{"formula": "Bi4GeTe6S", "sg": "P-3m1", "case": "holes", "xc": "HSE06 + SOC", "Seebeck coefficient at 900 K and a carrier concentration of 1e+18 cm⁻³ [μV K⁻¹]": -35, "Seebeck coefficient at 900 K and a carrier concentration of 1e+19 cm⁻³ [μV K⁻¹]": 3}
{"formula": "Ca2B2O5 (calcium pyroborate)", "sg": "P2_12_12_1", "case": "mobile electrons", "xc": "HSE06 + SOC", "Seebeck coefficient at 900 K and a carrier concentration of 1e+18 cm⁻³ [μV K⁻¹]": -557, "Seebeck coefficient at 900 K and a carrier concentration of 1e+19 cm⁻³ [μV K⁻¹]": -360, "Seebeck coefficient at 900 K and a carrier concentration of 1e+20 cm⁻³ [μV K⁻¹]": -174}
{"formula": "MgS (magnesium sulfide)", "sg": "R3m", "case": "mobile electrons", "xc": "HSE06 + SOC", "Seebeck coefficient at 900 K and a carrier concentration of 1e+18 cm⁻³ [μV K⁻¹]": -464, "Seebeck coefficient at 900 K and a carrier concentration of 1e+19 cm⁻³ [μV K⁻¹]": -270, "Seebeck coefficient at 900 K and a carrier concentration of 1e+20 cm⁻³ [μV K⁻¹]": -113}
{"formula": "Sm3AlC", "sg": "Pm-3m", "case": "electrons", "xc": "HSE06", "Seebeck coefficient at 900 K and a carrier concentration of 1e+18 cm⁻³ [μV K⁻¹]": 25, "Seebeck coefficient at 900 K and a carrier concentration of 1e+19 cm⁻³ [μV K⁻¹]": 24, "Seebeck coefficient at 900 K and a carrier concentration of 1e+20 cm⁻³ [μV K⁻¹]": 10, "Seebeck coefficient at 900 K and a carrier concentration of 1e+21 cm⁻³ [μV K⁻¹]": -74}
{"formula": "SrIn2N2", "sg": "P6_3/mmc", "case": "mobile holes (h⁺)", "xc": "r²SCAN + SOC", "remark": "The undoped crystal's own electrons and holes change the coefficient by 10 μV/K or more up to 10¹⁹ per cm³ at 900 K, and the second set's often at heavier doping and lower temperature too. Those values hang on the gap, and on giving electrons and holes the same relaxation time. r2SCAN usually makes a gap too narrow. HSE06 gives these bands a gap of 1.12 eV", "Seebeck coefficient at 900 K and a carrier concentration of 1e+18 cm⁻³ [μV K⁻¹]": 103, "Seebeck coefficient at 900 K and a carrier concentration of 1e+21 cm⁻³ [μV K⁻¹]": 106}
{"formula": "CuBe2GaS4", "sg": "I-42m", "case": "electrons", "xc": "HSE06 + SOC", "Seebeck coefficient at 900 K and a carrier concentration of 1e+18 cm⁻³ [μV K⁻¹]": -680, "Seebeck coefficient at 900 K and a carrier concentration of 1e+19 cm⁻³ [μV K⁻¹]": -482, "Seebeck coefficient at 900 K and a carrier concentration of 1e+20 cm⁻³ [μV K⁻¹]": -288, "Seebeck coefficient at 900 K and a carrier concentration of 1e+21 cm⁻³ [μV K⁻¹]": -122}
{"formula": "WGe2 (tungsten digermanide)", "sg": "Pnma", "case": "mobile holes (h⁺)", "xc": "r²SCAN + SOC", "remark": "The undoped crystal's own electrons and holes change the coefficient by 10 μV/K or more up to 10²¹ per cm³ at 300 K, up to 10²¹ at 600 K and up to 10²¹ at 900 K, and the second set's often at heavier doping and lower temperature too. Those values hang on the overlap, and on giving electrons and holes the same relaxation time. HSE06 gives these bands no gap", "Seebeck coefficient at 900 K and a carrier concentration of 1e+18 cm⁻³ [μV K⁻¹]": 5}
{"formula": "FeRuTe4", "sg": "P2/m", "case": "mobile electrons", "xc": "HSE06 + SOC", "Seebeck coefficient at 900 K and a carrier concentration of 1e+18 cm⁻³ [μV K⁻¹]": -456, "Seebeck coefficient at 900 K and a carrier concentration of 1e+19 cm⁻³ [μV K⁻¹]": -562, "Seebeck coefficient at 900 K and a carrier concentration of 1e+20 cm⁻³ [μV K⁻¹]": -371, "Seebeck coefficient at 900 K and a carrier concentration of 1e+21 cm⁻³ [μV K⁻¹]": -188}
{"formula": "HgCd2O3", "sg": "Imm2", "case": "holes", "xc": "HSE06 + SOC", "Seebeck coefficient at 900 K and a carrier concentration of 1e+18 cm⁻³ [μV K⁻¹]": -129, "Seebeck coefficient at 900 K and a carrier concentration of 1e+19 cm⁻³ [μV K⁻¹]": -61, "Seebeck coefficient at 900 K and a carrier concentration of 1e+20 cm⁻³ [μV K⁻¹]": 338, "Seebeck coefficient at 900 K and a carrier concentration of 1e+21 cm⁻³ [μV K⁻¹]": 211}
{"formula": "InS (indium monosulfide)", "sg": "Pnnm", "case": "mobile electrons", "xc": "HSE06 + SOC", "Seebeck coefficient at 900 K and a carrier concentration of 1e+18 cm⁻³ [μV K⁻¹]": -589, "Seebeck coefficient at 900 K and a carrier concentration of 1e+19 cm⁻³ [μV K⁻¹]": -392, "Seebeck coefficient at 900 K and a carrier concentration of 1e+21 cm⁻³ [μV K⁻¹]": -101}
{"formula": "BiSb3Te6", "sg": "R3m", "case": "mobile holes (h⁺)", "xc": "HSE06 + SOC", "Seebeck coefficient at 900 K and a carrier concentration of 1e+18 cm⁻³ [μV K⁻¹]": 57, "Seebeck coefficient at 900 K and a carrier concentration of 1e+19 cm⁻³ [μV K⁻¹]": 95, "Seebeck coefficient at 900 K and a carrier concentration of 1e+21 cm⁻³ [μV K⁻¹]": 76}
{"formula": "β-mercury sulfide", "case": "mobile holes (h⁺)", "xc": "HSE06 + SOC", "Seebeck coefficient at 900 K and a carrier concentration of 1e+18 cm⁻³ [μV K⁻¹]": -104, "Seebeck coefficient at 900 K and a carrier concentration of 1e+19 cm⁻³ [μV K⁻¹]": 284, "Seebeck coefficient at 900 K and a carrier concentration of 1e+20 cm⁻³ [μV K⁻¹]": 302, "Seebeck coefficient at 900 K and a carrier concentration of 1e+21 cm⁻³ [μV K⁻¹]": 131}
{"formula": "Sn2Sb2Te4S", "sg": "P-3m1", "case": "mobile electrons", "xc": "HSE06 + SOC", "Seebeck coefficient at 900 K and a carrier concentration of 1e+18 cm⁻³ [μV K⁻¹]": 2}
{"formula": "Ba3AlSb3", "sg": "Cmce", "case": "mobile electrons", "xc": "HSE06 + SOC", "Seebeck coefficient at 900 K and a carrier concentration of 1e+21 cm⁻³ [μV K⁻¹]": -82}
{"formula": "BaMg5Si3", "sg": "Cmcm", "case": "mobile holes (h⁺)", "xc": "r²SCAN + SOC", "remark": "The undoped crystal's own electrons and holes change the coefficient by 10 μV/K or more up to 10¹⁹ per cm³ at 300 K, up to 10²⁰ at 600 K and up to 10²⁰ at 900 K, and the second set's often at heavier doping and lower temperature too. Those values, of which some even have their sign reversed, hang on the overlap, and on giving electrons and holes the same relaxation time. r2SCAN can close a real gap. HSE06 gives these bands a gap of 0.07 eV", "Seebeck coefficient at 900 K and a carrier concentration of 1e+18 cm⁻³ [μV K⁻¹]": -8, "Seebeck coefficient at 900 K and a carrier concentration of 1e+19 cm⁻³ [μV K⁻¹]": -1}
{"formula": "YInSe2", "sg": "R-3m", "case": "mobile electrons", "xc": "HSE06 + SOC", "Seebeck coefficient at 900 K and a carrier concentration of 1e+18 cm⁻³ [μV K⁻¹]": -749, "Seebeck coefficient at 900 K and a carrier concentration of 1e+19 cm⁻³ [μV K⁻¹]": -581, "Seebeck coefficient at 900 K and a carrier concentration of 1e+20 cm⁻³ [μV K⁻¹]": -384, "Seebeck coefficient at 900 K and a carrier concentration of 1e+21 cm⁻³ [μV K⁻¹]": -192}
{"formula": "YInF6", "sg": "Fm-3m", "case": "mobile holes (h⁺)", "xc": "HSE06 + SOC", "Seebeck coefficient at 900 K and a carrier concentration of 1e+18 cm⁻³ [μV K⁻¹]": 927, "Seebeck coefficient at 900 K and a carrier concentration of 1e+19 cm⁻³ [μV K⁻¹]": 728, "Seebeck coefficient at 900 K and a carrier concentration of 1e+20 cm⁻³ [μV K⁻¹]": 530, "Seebeck coefficient at 900 K and a carrier concentration of 1e+21 cm⁻³ [μV K⁻¹]": 332}
{"formula": "8H-ZnS", "sg": "P63mc", "case": "holes", "xc": "r²SCAN + SOC", "Seebeck coefficient at 900 K and a carrier concentration of 1e+18 cm⁻³ [μV K⁻¹]": 729, "Seebeck coefficient at 900 K and a carrier concentration of 1e+19 cm⁻³ [μV K⁻¹]": 531, "Seebeck coefficient at 900 K and a carrier concentration of 1e+21 cm⁻³ [μV K⁻¹]": 155}
{"formula": "ordered Hg0.5Cd0.5Te0.5S0.5", "sg": "R3m", "case": "mobile holes (h⁺)", "xc": "HSE06 + SOC", "Seebeck coefficient at 900 K and a carrier concentration of 1e+18 cm⁻³ [μV K⁻¹]": -17, "Seebeck coefficient at 900 K and a carrier concentration of 1e+19 cm⁻³ [μV K⁻¹]": 70, "Seebeck coefficient at 900 K and a carrier concentration of 1e+20 cm⁻³ [μV K⁻¹]": 142}
{"formula": "β-stannous pyrophosphate", "case": "mobile electrons", "xc": "HSE06 + SOC", "Seebeck coefficient at 900 K and a carrier concentration of 1e+21 cm⁻³ [μV K⁻¹]": -55}
{"formula": "WAl5", "sg": "P6322", "case": "holes", "xc": "HSE06 + SOC", "Seebeck coefficient at 900 K and a carrier concentration of 1e+18 cm⁻³ [μV K⁻¹]": -1, "Seebeck coefficient at 900 K and a carrier concentration of 1e+19 cm⁻³ [μV K⁻¹]": -1, "Seebeck coefficient at 900 K and a carrier concentration of 1e+20 cm⁻³ [μV K⁻¹]": -1, "Seebeck coefficient at 900 K and a carrier concentration of 1e+21 cm⁻³ [μV K⁻¹]": -1}
{"formula": "BiAsSe3", "sg": "P2_1/m", "case": "mobile electrons", "xc": "HSE06 + SOC", "Seebeck coefficient at 900 K and a carrier concentration of 1e+18 cm⁻³ [μV K⁻¹]": 26}
{"formula": "LaCuSi", "sg": "P6_3/mmc", "case": "mobile holes (h⁺)", "xc": "HSE06 + SOC", "Seebeck coefficient at 900 K and a carrier concentration of 1e+21 cm⁻³ [μV K⁻¹]": -13}
{"formula": "AgSc(SO4)2", "sg": "C2/m", "case": "mobile electrons", "xc": "HSE06 + SOC", "Seebeck coefficient at 900 K and a carrier concentration of 1e+18 cm⁻³ [μV K⁻¹]": -790, "Seebeck coefficient at 900 K and a carrier concentration of 1e+19 cm⁻³ [μV K⁻¹]": -592, "Seebeck coefficient at 900 K and a carrier concentration of 1e+20 cm⁻³ [μV K⁻¹]": -394, "Seebeck coefficient at 900 K and a carrier concentration of 1e+21 cm⁻³ [μV K⁻¹]": -199}